First-principles data

formula	space group	method	result
orthorhombic Cd2SnGeAs4	Aem2	r²SCAN	volume 27.1 Å³ per atom
tetragonal Cd4S2SeTe	P-4m2	GGA-PBEsol	computed band gap 0.40 eV